{"compound": "orthorhombic scandium triiodide (ScI3)", "space_group": "Cmcm, orthorhombic", "method": "r2SCAN+D3(BJ)+SOC", "total energy with respect to the P63/m structure [meV/atom]": -20.06}